Q: What does ωB97X-D3(BJ) give for the reactant complex of the gas-phase ligand exchange Cu(iPr-amd) + SiH(CH3)3 → CuH + Si(CH3)3(N(C(CH3)(NCH(CH3)2))(CH(CH3)2)) (singlet; iPr-amd: N,N'-diisopropylacetamidinate)?
A: The ΔS(298 K, 1 bar) relative to separated reactants is -163.5 J/(mol K), the Cu–Si bond length (additional bond between the reactants) is 2.42 Å, the Mayer bond order (MBO) of the additional Cu–Si bond linking the reactants is 0.49 and the net Hirshfeld charge on the first reactant moiety is -0.02 e.

Q: What does ωB97X-D3(BJ) give for the product complex of the gas-phase ligand exchange Rh(hfac)(CO)2 + AlCl3 → RhCl(CO)2 + Al(hfac)Cl2 (singlet; hfac: hexafluoroacetylacetonate)?
A: The ΔS(298 K, 1 bar) relative to separated reactants is -170.4 J/(mol K), the Rh–Cl bond length (additional bond between the reactants) is 2.38 Å, the Mayer bond order (MBO) of the additional Rh–Cl bond linking the reactants is 0.50 and the net Hirshfeld charge on the first reactant moiety is 0.12 e.

Q: What does ωB97X-D3(BJ) give for the initial complex formed between RuO(OH)₂F₂ and H₂O in the gas phase before protolytic cleavage to RuO(OH)₃F and HF (calculated as a singlet)?
A: The ΔS(298 K, 1 bar) relative to separated reactants is -122.9 J/(mol K), the H–O bond length (additional bond between the reactants) is 1.74 Å, the Mayer bond order (MBO) of the additional H–O bond linking the reactants is 0.12 and the net Hirshfeld charge on the first reactant moiety is -0.08 e.

Q: What does ωB97X-D3(BJ) give for the product complex (PC) for the ligand exchange YCl₃(g) + SiH₂I₂(g) → YCl₂I(g) + SiH₂ClI(g) (calculated as a singlet)?
A: The ΔS(298 K, 1 bar) relative to separated reactants is -164.1 J/(mol K), the Y–I bond length (additional bond between the reactants) is 3.12 Å, the Mayer bond order (MBO) of the additional Y–I bond linking the reactants is 0.32 and the net Hirshfeld charge on the first reactant moiety is -0.14 e.

Q: What does ωB97X-D3(BJ) give for the reactant complex for gas-phase oxidative addition of N₂H₄ to NiCl₂ to give Ni(NH₂)₂Cl₂ (triplet state)?
A: The ΔS(298 K, 1 bar) relative to separated reactants is -130.6 J/(mol K), the net Hirshfeld charge on the first reactant moiety is -0.26 e and the total spin population on the atoms of the first reactant is 1.91.

Q: What does ωB97X-D3(BJ) give for the gas-phase SiH₂Br₂···AlH₃ adduct formed prior to ligand exchange to SiH₃Br and AlH₂Br (calculated as a singlet)?
A: The ΔS(298 K, 1 bar) relative to separated reactants is -131.5 J/(mol K) and the net Hirshfeld charge on the first reactant moiety is 0.19 e.

Q: What does ωB97X-D3(BJ) give for the product complex (PC) for PtF₆ + PH₃ → Pt(PH₂)F₅ + HF (protolysis, gas phase) (triplet state)?
A: The ΔS(298 K, 1 bar) relative to separated reactants is -104.1 J/(mol K), the F–P bond length (additional bond between the reactants) is 4.23 Å, the Mayer bond order (MBO) of the additional F–P bond linking the reactants is 0.16, the net Hirshfeld charge on the first reactant moiety is -0.54 e and the total spin population on the atoms of the first reactant is 1.16.

Task: estimate the ωB97X-D3(BJ) result for the product-side complex on the gas-phase silylation pathway from InCl₃ + Si₂Cl₆ to In(SiCl₃)Cl₂ + SiCl₄ (calculated as a singlet).
Answer: ΔS(298 K, 1 bar) relative to separated reactants -156.6 J/(mol K) and net Hirshfeld charge on the first reactant moiety -0.15 e

Q: What does ωB97X-D3(BJ) give for the CrO₂Cl···CH₃Cl product complex formed by gas-phase abstraction from CrO₂Cl₂ by CH₃ (multiplicity = 2)?
A: The ΔS(298 K, 1 bar) relative to separated reactants is -124.1 J/(mol K), the net Hirshfeld charge on the first reactant moiety is -0.22 e and the total spin population on the atoms of the first reactant is 0.99.

Task: estimate the ωB97X-D3(BJ) result for the reactant complex of the gas-phase oxidative addition CuCp + SiH2Cl2 → CuH(SiHCl2)Cp (singlet).
Answer: ΔS(298 K, 1 bar) relative to separated reactants -143.7 J/(mol K), Cu–Cl bond length (additional bond between the reactants) 2.23 Å, Mayer bond order (MBO) of the additional Cu–Cl bond linking the reactants 0.47 and net Hirshfeld charge on the first reactant moiety -0.06 e

Q: What does ωB97X-D3(BJ) give for the product complex of the gas-phase protolysis YCp3 + HI → YCp2I + CpH (calculated as a singlet)?
A: The ΔS(298 K, 1 bar) relative to separated reactants is -118.6 J/(mol K) and the net Hirshfeld charge on the first reactant moiety is 0.27 e.

Task: estimate the ωB97X-D3(BJ) result for an intermediate minimum on the potential energy surface for the gas-phase ligand exchange MoBr₄ + AlI₃ → MoBr₃I + AlBrI₂ (multiplicity = 3, bonds present: both old and new).
Answer: ΔS(298 K, 1 bar) relative to separated reactants -168.2 J/(mol K), net Hirshfeld charge on the first reactant moiety -0.02 e and total spin population on the atoms of the first reactant 1.97

Task: estimate the ωB97X-D3(BJ) (ωB97X-V for some structures) result for the ReCl₄···SiCl₄ product complex formed by gas-phase abstraction from ReCl₅ by SiCl₃ (quartet state).
Answer: ΔS(298 K, 1 bar) relative to separated reactants -165.7 J/(mol K)

Task: estimate the ωB97X-D3(BJ) result for the Al(CH₂)(CH₃)₂···NH₃ product complex formed by gas-phase abstraction from Al(CH₃)₃ by NH₂ (multiplicity = 2).
Answer: ΔS(298 K, 1 bar) relative to separated reactants -133.8 J/(mol K), Al–N bond length (additional bond between the reactants) 2.09 Å, Mayer bond order (MBO) of the additional Al–N bond linking the reactants 0.47, net Hirshfeld charge on the first reactant moiety -0.15 e and total spin population on the atoms of the first reactant 0.98

Q: What does ωB97X-D3(BJ) give for the initial complex formed between W(OH)₂Cl₃ and H₂O in the gas phase before protolytic cleavage to W(OH)₃Cl₂ and HCl (multiplicity = 2)?
A: The ΔS(298 K, 1 bar) relative to separated reactants is -141.6 J/(mol K), the net Hirshfeld charge on the first reactant moiety is -0.23 e and the total spin population on the atoms of the first reactant is 0.99.

Task: estimate the ωB97X-D3(BJ) result for the encounter complex in the gas-phase silyl-transfer reaction between SnCl₂ and SiH₂Cl₂ yielding Sn(SiHCl₂)Cl and HCl (calculated as a singlet).
Answer: ΔS(298 K, 1 bar) relative to separated reactants -146.5 J/(mol K), Sn–Cl bond length (additional bond between the reactants) 3.02 Å, Mayer bond order (MBO) of the additional Sn–Cl bond linking the reactants 0.21 and net Hirshfeld charge on the first reactant moiety -0.07 e